Computed values

Compound & Symmetry & Case & Theory & Largest eigenvalue of κ$_{lat}$ (r2SCAN, phonon BTE, T = 300 K) [W/(m·K)] & Mean κ$_{lat}$ at 300 K with no phonon–isotope scattering (r2SCAN phonon BTE) [W/(m·K)] & Four-phonon scattering rate of heat-carrying phonons normalized to their total rate at 300 K (Boltzmann equation, r2SCAN functional) [%] & Cutoff MFP giving half of the total lattice thermal conductivity at 300 K by the BTE with the r2SCAN meta-GGA [nm] & Lattice contribution to the thermal conductivity along a at 300 K (Boltzmann transport, r2SCAN functional) [W/(m·K)] & BTE-calculated b-direction phonon thermal conductivity κ$_{ph}$ at 300 K in r2SCAN [W/(m·K)] \\
\hline
rhombohedral Be$_{2}$ScTaO$_{6}$ & R-3 & temperature: 300 & r2SCAN meta-GGA & 13.40 & 12.62 & 3.4 & 83.2 & 13.40 & 13.40 \\